Simulation summary

Within LAK on r2SCAN geometries, an O atom (bonded to 3 In and 1 Ga at 1.89 to 2.35 Å) in melt-quenched amorphous InGaZnO4 (quench rate 270 K/ps) (undefected host, quenched structure no. 1) (remark: such values missed their lab check; a learned potential made the glass) is found to have a C_Q(¹⁷O) of 1.90 MHz.